Simulation summary

Q: What does DFT-r2SCAN give for a Ga atom (bonded to 4 O; 3.67 Å from the defect) at an O vacancy (charge +2; the missing O was bonded to 2 Ga and 1 Zn; nearest metals Zn at 1.7 Å, Ga at 2.6 Å, Ga at 2.8 Å, Ga at 3.6 Å and Ga at 3.7 Å) in reduced-density amorphous InGaZnO4 (ρ = 5.24 g cm⁻³) (remark: such values missed their lab check; a learned potential made the glass; includes a lasting rearrangement of the glass)?
A: The quadrupole coupling C_Q of ⁷¹Ga is 22.7 MHz and the field-gradient asymmetry η is 0.12.